Task: estimate the r2SCAN meta-GGA result for hcp Ru(10-11) under a thin melt-quenched TiN layer (layer of 44 atoms per nm², mean of 2 samples, cut with its top layer 0.34 Å above the next, 105 Å² surface cell) (remark: not checked against measurements; a learned potential made the layer; so thin a layer can crystallize, which makes the result depend on the cell).
Answer: k∥-conserving fraction of electron reflection 0.33 and interband reflection probability of electrons 0.63

Task: estimate the transition-state theory on rev-vdW-DF2//r2SCAN+rVV10 result for the reaction [C5H7O2]* + HfCp2Cl2 → Cl* + [C5H7O2]Hf(C5H5)2Cl (HfCp2Cl2 = dichlorobis(cyclopentadienyl)hafnium) at a full inhibitor layer of acetylacetone (enol) (bound by Hacac + NH2* → C5H7O2* + NH3; 3.4 per nm²) on amorphous Si3N4 with 4.3 NH2 and 4.3 NH per nm² (1.16 nm² cell, gas at 10 Pa) (remark: not checked against measurements; from a constrained structure, not a true saddle; its edge-sharing tetrahedra may be unusually reactive; one patch of a glass that a learned potential made; the slab has a lower form; with estimated vibrations).
Answer: Arrhenius activation energy of the reaction from the adsorbed state at 250 °C 5.65 eV, log10 of the rate constant from the adsorbed state in s⁻¹ at 250 °C -43.1 and log10 of the reactive sticking probability at 250 °C -55.2

Task: estimate the transition-state theory on HSE06-D3(BJ)//r2SCAN+rVV10 result for the reaction Zn(C2H5)2(g) + H* → ZnC2H5* + C2H6(g) (exchange with a surface group; the molecule's C atom bonds to the surface group's H atom, and the rest of the molecule stays on the surface) at a surface P atom on H-covered InP(001)-2×2 (1 H/dimer, cell area 1.39 nm²) (remark: not checked against measurements).
Answer: log10 of the rate in s⁻¹ per unoccupied site for gas-phase reactant at 1 Torr crossing the barrier at 400 °C -0.5, log10 of the rate in s⁻¹ per unoccupied site for gas-phase reactant at 1 Torr crossing the barrier at 550 °C -0.2, log10 of the rate in s⁻¹ per unoccupied site for gas-phase reactant at 1 Torr crossing the barrier at 700 °C 0.0, log10 of the surface reaction rate constant in s⁻¹, starting from the adsorbed state, at 400 °C 5.2, log10 of the surface reaction rate constant in s⁻¹, starting from the adsorbed state, at 550 °C 6.6 and log10 of the surface reaction rate constant in s⁻¹, starting from the adsorbed state, at 700 °C 7.5

Q: What does r2SCAN+rVV10 give for the reaction HfCl4 → HfCl3* + Cl* at a full inhibitor layer of isopropanol (bound by iPrOH → C3H7O* + ½ H2; 4.0 per nm²), less one molecule per cell, on bare W(110) (1.48 nm² cell) (remark: an unconfirmed saddle)?
A: The Bader partial charge on the reacting W atom in the transition-state structure is 0.11 e, the Bader partial charge on the reacting Hf atom in the transition-state structure is 2.02 e and the Bader partial charge on the reacting Cl atom in the transition-state structure is -0.68 e.

Task: estimate the ωB97M-V//ωB97X-D3(BJ) result for gaseous AcOtBu (name: tert-butyl acetate).
Answer: E(cation, optimized) − E(cation, neutral geometry) -0.34 eV

Task: estimate the r2SCAN meta-GGA result for fcc Cu symmetric tilt Σ5 (310)/[001] GB with Au solute (substitutional at a Cu site 1.6 Å from the GB plane, one solute per 0.81 nm²) (remark: this method missed its lab check).
Answer: segregation energy relative to a substitutional site in bulk Cu (negative = favorable segregation) -0.19 eV

Q: What does RPBE//rev-vdW-DF2 give for the reaction CCCCC* → CCC* + C2* on Si-terminated CoSi2(111) (remark: the surface itself rearranges)?
A: The activation energy from the adsorbed reactant is 1.49 eV.

Task: estimate the GGA-PBEsol result for the band of the Si-O stretch of OH bonded to Si (mixed with the bend of OH bonded to Si; motion of the slab's own bonds; the highest in wavenumber of 3 such; one mode per cell) at the reacting site after the step O-SiHCl2* + H2O → O-SiHCl(OH)* + HCl (earlier: SiHCl3 binds at O-H and loses Cl as HCl) on amorphous SiO2 slab bearing 4.1 OH per square nanometer of surface (simulation cell of 1.5 nm²) (remark: one small patch, and a learned potential made the glass; the product may have lower forms).
Answer: average bond length for the stretching mode 1.618 Å